Computed values

1. tetragonal Zr2Au (101) surface (space group I4/mmm, no. 139), 6.3 Å thick: MACE-MPA-0 (machine-learned potential) surface energy 1.72 J/m²
2. Ti2IrNiSi2 (space group Pmn21), (100) surface, 5.6 Å film: LDA (remark: doubtful: it includes the strain energy of another functional's geometry) surface energy 2.85 J/m²